Computed values

Formula, Symmetry, System, Functional, Remark, Result
Si dangling bond back-bonded to three Si atoms near the HfSiO4/Si(001) interface, -, "0.5 Å into the Si from interface 2, the lower (001) face of Si against HfSiO4, total charge 0, reaction: Si-F + H2O → Si-OH + HF", HISS + transition-state theory with a kT/h prefactor, one path at one site in one model; an end point may not be fully relaxed; not checked against measurements, "log10 kf (kf in s⁻¹, ZPE-corrected) at 125 °C 5.3; log10 kf (kf in s⁻¹, ZPE-corrected) at 400 °C 8.6; log10 k_−1 (k_−1 in s⁻¹, reverse step, ZPE-corrected) at 125 °C 4.4; log10 k_−1 (k_−1 in s⁻¹, reverse step, ZPE-corrected) at 400 °C 8.1"
reaction Ru(cod)(CO)3* → Ru(cyclo[CCH2CH2CHCHCH2CH2CH])(CO)3* + H* on Ru(0001) precovered with 7.5 O per nm², -, "1.59 nm² cell, cod: 1,5-cyclooctadiene", rev-vdW-DF2, this method missed its lab check on clean surfaces' barriers; a ligand is bound by another atom than usual, activation energy from the adsorbed reactant 0.67 eV
surface-hydroxylated m-HfO2(001) (7.6 OH_br/nm²), -, "F atom (bonded to Hf of the surface) of reacted ClF3 (split into ClF2 (on Hf and O) and F (on Hf)), coverage 0.95 per nm²", HSE06 ΔSCF on r2SCAN+rVV10 geometries, "its lab check passed, but had no case like this; other products may be lower", "F 1s binding energy (referenced to the vacuum level of the adsorbate-free surface, calibrated to one measured line) 688.59 eV"
amorphous In-Ga-O with In:Ga = 1:5, -, "20 O atoms (those within 4 Å of the defect) at an O vacancy holding two H (charge 0; as two H on metals; the missing O was bonded to 1 In and 2 Ga; nearest metals Ga at 2.0 Å, In at 2.0 Å, Ga at 2.4 Å, Ga at 3.0 Å and Ga at 3.2 Å)", r2SCAN meta-GGA, not checked against measurements; a learned potential made the glass, average defect-induced change in the initial-state O 1s binding energy of the same atoms 0.05 eV
Mo substituting for Al at the Σ5 (310)[001] symmetric tilt grain boundary in θ-CuAl2, -, 1.1 solute atoms per nm², PBEsol + Landauer transport, the same calculation in r2SCAN missed its lab check on pure metals' clean boundaries; may include another fault beside the boundary; may not be converged, "ΔRA relative to the clean boundary 0.304 fΩ m²; areal resistance 0.751 fΩ m²; mean probability of electron backscattering at the interface 41.8 %; area-normalised Landauer conductance, G/A 0.5567 ×10¹⁵ S/m²"
HfO2-covered Si(001), -, "Si atom (bonded to 1 H at 1.51 Å, 1 O at 1.65 Å and 2 Si at 2.39 to 2.42 Å; bonded to the added H; 0.1 Å into the Si from the interface) at an O vacancy with added 2 H (charge 0; at the interface) in a stack", PBEsol ΔSCF on HSE06 geometries, atoms' shifts narrowly missed their lab check; one small model of the interface; the frozen core made Si's shifts 12% too large in test molecules, "Si 2p XPS chemical shift from the mean binding energy inside the defect-free silicon 1.04 eV; ΔE_init(Si 2p) relative to the mean binding energy inside the defect-free Si 0.66 eV; Si 2p final-state shift, referenced to the mean peak position in the interior of the pristine Si 0.38 eV"
chlorine-terminated germanium (100) in the 2×1 reconstruction (one Cl at each end of every dimer), -, "one impact of a neutral 25 eV Ar atom, incident along the normal, on a line that passes 0.71 Å from Ge 2.6 Å below the top and 1.29 Å from Ge 4.0 Å below the top, slab at 0 K, depths below the host's highest atom, negative above it", r2SCAN molecular dynamics, "one trajectory, not a mean", projectile dNN (t = 37.6 fs) 2.87 Å; projectile dNN (t = 43.7 fs) 2.64 Å; projectile dNN (t = 61.6 fs) 1.58 Å; projectile dNN (t = 120.4 fs) 3.38 Å; projectile dNN (t = 174.4 fs) 3.25 Å; projectile dNN (t = 228.4 fs) 3.81 Å
"hydroxylated α-cristobalite SiO2(101) (single silanols, 4.9 OH/nm²)", -, "Cl atom (in Cl3HTa; bonded to Ta; Cl-Ta 2.35 Å; one of 2 alike) of the adsorbed product of the step O-TaCl4* + SiH4 → O-TaHCl3* + SiH3Cl (earlier: TaCl5 binds at O-H and loses Cl as HCl), coverage 0.61 per nm²", r2SCAN ΔSCF on r2SCAN+rVV10 geometries, not checked against measurements; the product may have lower forms, "core-level Cl 2p3/2 binding-energy shift relative to Cl bonded to Ta in gaseous TaCl5, a mean over 5 such atoms -1.07 eV; Cl 2p3/2 initial-state CLS relative to the Cl bonded to Ta in the free TaCl5 molecule, mean of 5 such atoms -0.58 eV; ΔBE_final(Cl 2p3/2) vs. Cl bonded to Ta in gas-phase TaCl5, averaged over 5 atoms of this kind -0.49 eV"
zinc-blende GaAs, F-43m, "O on As's site next to Si on Ga's site, charge 0, Cs symmetry, local vibrational mode: the 3rd highest of 4", HSE06 at r2SCAN's lattice, -, "ω_harm (64-site cell, 1 k-point) 375 cm-1"
Ni(111) (clean surface), -, "ordered monolayer of the phosphonic acid C11H25O4P (R-PO(OH)2 → RPO3H* + ½ H2, R = 11-hydroxyundecyl), 4.81 molecules per nm², 1 per cell", rev-vdW-DF2, not checked against measurements, "per-molecule reaction energy ΔEr (from the uncoated surface and gaseous reactant, ΔEr < 0 favorable) -2.42 eV; monolayer formation energy per unit area from the uncoated surface and the gas (negative if favourable) -11.6 eV/nm²; WF of the uncoated surface 5.36 eV"
substitutional carbon (C_O) with additional hydrogen near the a-HfO2/a-InGaZnO4 heterointerface, -, 6.1 Å into the amorphous InGaZnO4 from interface 1, HISS, one site in one model; includes a wider rearrangement of the stack; an unsure charge correction; its depth differs with its charge; not checked against measurements, "detachment energy of hydrogen as a free atom, with the charge state staying at +4 0.18 eV"
amorphous indium gallium zinc oxide with an atomic ratio of In:Ga:Zn = 1:1:4, -, "H atom (neighbours Zn at 1.65 Å (which has 3 O), Zn at 1.66 Å (3 O); nearest O at 2.94 and 2.99 Å) at an O vacancy holding one H (charge +1; as H on metal; the missing O was bonded to 1 In and 2 Zn; nearest metals Zn at 1.7 Å, Zn at 1.7 Å, Zn at 2.8 Å, In at 3.0 Å and In at 3.3 Å)", LAK on r2SCAN geometries, "such values missed their lab check, which had only other elements; a learned potential made the glass; includes a lasting rearrangement of the glass", ²H QCC (C_Q) -0.048 MHz; EFG asymmetry parameter η 0.89